Simulation summary

Formula  Case  Method  Remark  Energy of the initial state relative to the neutral dangling bond alone, H2 in the gas and a hole at the valence edge of 4H-SiC [eV]  Energy of the transition state relative to the neutral dangling bond alone, H2 in the gas and a hole at the valence edge of 4H-SiC [eV]  Energy of the final state relative to the neutral dangling bond alone, H2 in the gas and a hole at the valence edge of 4H-SiC [eV]
Si dangling bond backed by two C and one N near the nitrided SiO2/4H-SiC(11-20) interface  0.6 Å into the 4H-SiC from interface 2, total charge +1, reaction: Si-H + H in a bond of the channel → bare Si + H2  HSE  one path at one site in one model; the bonds that change differ from those named; this method missed its lab check  -1.46  -0.51  -1.56